DFT results

Q: What does r2SCAN on r2SCAN+rVV10 geometries give for reacted MeOH (split into CH3O (on Al) and H (on O)) on clean amorphous Al2O3 surface (coverage 0.90 per nm²) (remark: one small patch, and a learned potential made the glass; other products may be lower)?
A: The adsorbate-induced vacuum level shift relative to the adsorbate-free surface is -0.19 eV.

Q: What does r2SCAN on r2SCAN+rVV10 geometries give for the adsorbed product of the step O-Ni(C5H5)* + HCOOH → O-Ni(O2CH)* + CpH (earlier: NiCp2 binds at O-H and loses Cp as CpH) on α-cristobalite SiO2(101) with 4.9 Q³ silanols/nm² (coverage 0.61 per nm²) (remark: the product may have lower forms)?
A: The adsorbate-induced vacuum level shift relative to the adsorbate-free surface is -0.15 eV.